Calculated properties

gaseous HfF4(PH3), name: tetrafluoro(phosphine)hafnium; binary-encounter-Bethe (BEB) theory on G0W0 levels//ωB97X-D3(BJ) (remark: not checked against measurements); total electron-impact ionization cross section Q_ion(12 eV) 0.00605 Å²; total electron-impact ionization cross section Q_ion(15 eV) 0.339 Å²; total electron-impact ionization cross section Q_ion(20 eV) 2.75 Å²; total electron-impact ionization cross section Q_ion(30 eV) 6.74 Å²; total electron-impact ionization cross section Q_ion(50 eV) 10.6 Å²; total electron-impact ionization cross section Q_ion(70 eV) 12.1 Å²
Zn(C2H5)2 adsorbed on the (111) face of iridium with an existing adlayer of 3.1 acac/nm², 1.61 nm² cell, acac: acetylacetonate; rev-vdW-DF2 (remark: it may split as it lands; the layer has a lower arrangement that the search missed; the search may have missed a lower arrangement of the layer); r(Zn–C) within the adsorbate 1.95 Å; length of the C–C bond in the adsorbed state 1.54 Å
4H-silicon carbide, complex formed by vanadium replacing silicon and carbon on the silicon site, 4H polytype, charge +1, Cs symmetry, local vibrational mode: the 2nd highest of 6 found about its light atoms, mostly of atoms other than the defect's C, in a phonon gap; PBEsol at r2SCAN's lattice (remark: its lab check passed, but had no case like this; the defect has a further local mode, which wasn't calculated); harm. freq. 716 cm⁻¹
NH2 adsorbed on bare β-Si3N4(10-10), coverage 0.76 per nm², intact; r2SCAN+rVV10 (remark: a bond of the surface opens); d_min(N_ads-Si_surf) 1.69 Å; largest N-H bond length change, adsorbed minus free molecule -0.020 Å
MoCl5 adsorbed on fluorinated wurtzite ZnO(10-10), with 11.9 F per nm², coverage 0.75 per nm², reacted: split into MoCl4 (on O and Zn) and Cl (on Zn), 1 Mo-Cl bond opened; r2SCAN+rVV10 (remark: not checked against measurements; the surface is metastable, as it has a lower form; other products may be lower); reaction energy for chemisorption from the gas, with reaction at the surface (negative = exothermic) -2.59 eV
pristine (111) facet of Ni, ordered monolayer of the phosphonic acid C12H11O3P (R-PO(OH)2 → RPO3H* + ½ H2, R = biphenyl-4-yl), 3.85 molecules per nm², 2 per cell; optB88-vdW on rev-vdW-DF2 geometries (remark: this kind of calculation missed its lab check; such changes were mostly too negative; noisy by about 0.05 eV); work function change upon coating -1.95 eV
gallium zinc oxide (amorphous, 5 Ga per 1 Zn), O atom (bonded to 3 Ga at 1.79 to 1.93 Å), defect-free, quenched sample 6; r2SCAN with semicore states (remark: such values missed their lab check; a learned potential made the glass); ¹⁷O NMR quadrupolar coupling parameter C_Q 4.62 MHz
GaAs (gallium arsenide), V_As–Zn_Ga pair, charge -1, spin 1/2, about Cs symmetry, nucleus: Ga with 4 As at 2.45 to 2.46 Å, 4.15 Å from the atom with the most spin; r2SCAN on HSE06 geometries (remark: this charge is never the stable one); ∫(ρ↑ − ρ↓) dV over the atom's Voronoi cell 0.024 electrons
one additional O atom incorporated in an amorphous W50Si20N30 matrix, in one cell, at the most stable site, with nearby atoms W 1.94, W 1.96, W 2.01 Å away, without zero-point energy; RPBE on rescaled r2SCAN geometries (remark: not checked against measurements; a learned potential made the glass); solution energy per atom at the most stable site relative to triplet O2 gas -2.30 eV
reaction producing ScF(OH)(OOH)(H2O) plus Sc(OH)3(H2O) from Sc(OH)2(OScF(OH)(H2O))(H2O) and H2O2 in aqueous medium, undissociated molecules at 1 mol/L in pure water, no explicit solvent; PBE0-D3(BJ)/SMD//B3LYP-D4 (remark: checked against only a few measurements); free-energy change ΔG from reactants to products at 25 °C 28.8 kJ mol⁻¹
AlN (aluminum nitride), V_Al–Ga_Al pair, charge -1, spin 1, about C1 symmetry, nucleus: Al with 4 N at 1.87 to 1.89 Å, 1.87 Å from the atom with the most spin; r2SCAN on HSE06 geometries (remark: the isotropic part lacks core polarization); isotropic component of the aluminum-27 hyperfine interaction -14.0 MHz; ²⁷Al anisotropic hyperfine constant b (A∥ = a + 2b) 0.44 MHz
the reaction MoOCl4* → MoCl4* + O* on Si-terminated Mo3Si(110) precovered with 14.8 H per nm², 1.35 nm² cell; r2SCAN+rVV10//rev-vdW-DF2 (remark: the same calculation in rev-vdW-DF2 missed its lab check on clean surfaces' barriers; the saddle has no imaginary mode on a rigid slab; the layer rearranges into a higher form than its reference, and a lower one may exist; any barrier to entering the layer is left out; the saddle is mainly another motion than the bond's breaking); E_TS − E(gas-phase reactant) -2.75 eV